First-principles data

Formula	Symmetry	System	Functional	Remark	Result
ordered Sc0.6In0.4N	No. 71	-	DFT-PBE	-	hole conductivity effective mass (directional harmonic mean) 0.450 mₑ
ordered Mo0.25W0.75S2	No. 160	isolated sheet, 2 layers	PBE+D3(BJ)	-	hole conductivity effective mass (directional harmonic mean) 0.915 mₑ
LaLuTa2O8	No. 3	-	BLYP	-	hole conductivity effective mass (directional harmonic mean) 3.362 mₑ; mixing enthalpy with respect to P2/c LuTaO4 and P2/c LaTaO4 20.24 meV per atom
Ga3As2PO12	No. 5	-	DFT-PBEsol	doubtful	hole conductivity effective mass (directional harmonic mean) 5.715 mₑ
Sn2Ge2SSe3	No. 6	isolated sheet, 1 layer	GLLB-SC	-	hole conductivity effective mass (directional harmonic mean) 0.238 mₑ
ZrSiC2	No. 186	-	DFT-PBE	-	hole conductivity effective mass (directional harmonic mean) 0.677 mₑ
InGa3Se2S2	No. 6	-	DFT-PBE	-	hole conductivity effective mass (directional harmonic mean) 0.271 mₑ
Hf2ZrS4Te2	No. 12	isolated sheet, 1 layer	DFT-r2SCAN	-	hole conductivity effective mass (directional harmonic mean) 0.249 mₑ
ScInSi2O7	No. 5	-	DFT-r2SCAN	-	hole conductivity effective mass (directional harmonic mean) 2.430 mₑ
Ta2Se5	No. 59	-	r²SCAN+rVV10	-	hole conductivity effective mass (directional harmonic mean) 0.862 mₑ
ordered In0.5Ga0.5S	No. 186	-	DFT (LDA)	-	hole conductivity effective mass (directional harmonic mean) 0.298 mₑ
Cd9ZnHg2S12	No. 8	-	DFT (LDA)	-	hole conductivity effective mass (directional harmonic mean) 0.234 mₑ
KNa5Sb2O8	No. 3	-	DFT-PBEsol	doubtful	hole conductivity effective mass (directional harmonic mean) 3.613 mₑ
BaSrH3NO6	P-6	-	PBE+D3	doubtful	hole conductivity effective mass (directional harmonic mean) 3.930 mₑ
ordered Sn0.125Ge0.25Si0.625	No. 8	-	AM05	-	hole conductivity effective mass (directional harmonic mean) 0.147 mₑ; mixing enthalpy with respect to Cm Sn3Si5 and Cm Ge3Si5 16.73 meV per atom
NaBi4O6I	No. 191	-	DFT-r2SCAN	doubtful	hole conductivity effective mass (directional harmonic mean) 1.342 mₑ
ordered InP0.8As0.2	No. 44	-	DFT-PBE	doubtful: the gap is so narrow that the bands may be inverted	hole conductivity effective mass (directional harmonic mean) 0.057 mₑ
SbGaSe2Te	-	isolated sheet	GLLB-SC	doubtful: the gap is so narrow that the bands may be inverted	hole conductivity effective mass (directional harmonic mean) 0.329 mₑ
La3AgSiS7	P63	-	DFT-PBEsol	-	hole conductivity effective mass (directional harmonic mean) 1.167 mₑ
HfSn3Se3S5	No. 8	-	DFT-PBE	-	hole conductivity effective mass (directional harmonic mean) 0.430 mₑ
InGaAlAs3	Cm	-	DFT-PBE	-	hole conductivity effective mass (directional harmonic mean) 0.066 mₑ; shear modulus (VRH average) 34.32 GPa; VRH Young's modulus 86.11 GPa
BiSbSeTe2	R3m	sheet, 2 layers	PBEsol+D3(BJ)	-	hole conductivity effective mass (directional harmonic mean) 0.257 mₑ
W3S5Se	No. 8	isolated sheet, 2 layers	PBE+D3(BJ)	-	hole conductivity effective mass (directional harmonic mean) 0.983 mₑ
hexagonal gallium monosulfide	-	isolated sheet, 2 layers	revPBE+D3(BJ)	doubtful	hole conductivity effective mass (directional harmonic mean) 4.807 mₑ
HgGaAlO4	R3m	-	DFT (LDA)	doubtful	hole conductivity effective mass (directional harmonic mean) 0.862 mₑ
NaLaHfZrO6	No. 82	-	DFT-r2SCAN	-	hole conductivity effective mass (directional harmonic mean) 1.225 mₑ
Hf2Sn2TeS3Se4	No. 1	-	DFT-r2SCAN	doubtful	hole conductivity effective mass (directional harmonic mean) 2.616 mₑ
NaLiZn3Te4	No. 215	-	WC	-	hole conductivity effective mass (directional harmonic mean) 0.242 mₑ
Cs2SnCl3I3	No. 42	-	DFT (LDA)	-	hole conductivity effective mass (directional harmonic mean) 0.778 mₑ
ordered Ba1.5Sr0.5S3	No. 44	-	DFT-PBEsol	-	hole conductivity effective mass (directional harmonic mean) 1.068 mₑ
Cs2Ga2Te3S	No. 1	-	DFT-PBE	-	hole conductivity effective mass (directional harmonic mean) 1.325 mₑ; mixing enthalpy with respect to C2/c CsGaS2 and C2/c CsGaTe2 10.94 meV per atom
HfZrTi2O8	P422	-	vdW-DF-cx	doubtful	hole conductivity effective mass (directional harmonic mean) 2.529 mₑ